Calculations on Zn incorporated on the Al sublattice (Zn_Al) in zinc blende AlSb with DD-RSH-CAM yield a closest zinc–antimony distance, charge state 0 of 2.64 Å, a Δr(Zn) from the lattice site, q = 0 of 0.01 Å, a closest zinc–antimony distance, charge state -1 of 2.65 Å and a Δr(Zn) from the lattice site, q = -1 of 0.01 Å.